{"formula": "Ga_As near the interface of Al2O3 on GaAs(001) with As termination", "case": "3.4 Å into the GaAs from interface 2, the lower As-terminated (001) face of GaAs against Al2O3, at a site bonded to 4 Ga", "xc": "HSE06 hybrid DFT", "remark": "one site in one model; this method missed its lab check", "E_t − E_v (-1/-2), GaAs [eV]": 0.82, "E_CBM(GaAs) − ε(-1/-2) [eV]": 0.43, "thermodynamic transition level ε(-1/-2) relative to the valence band maximum of amorphous Al2O3 [eV]": 4.48, "energy from the -1/-2 transition level up to the amorphous Al2O3 CBM [eV]": 0.96}
{"formula": "H interstitial near the interface of fully strained Al0.25Ga0.75As on GaAs(001)", "case": "interface 2, 7.0 Å into the GaAs, charge-dependent bonding: 1 As + 1 Ga (q = +1), 1 Ga (q = -1)", "xc": "HISS", "remark": "one site in one model; a metastable level in HSE06; the same calculation in HSE06 missed its lab check", "E_t − E_v (+1/0), GaAs [eV]": 1.43}
{"formula": "As vacancy near the interface of pseudomorphic In0.5Ga0.5P on GaAs(001)", "case": "4.9 Å from interface 1 on the GaAs side, site with 4 Ga neighbors", "xc": "TASK", "remark": "one site in one model; the defect moves or rebonds away from this site; not converged with the cell's size; the same calculation in HSE06 missed its lab check", "E_t − E_v (-1/-3), GaAs [eV]": 0.79}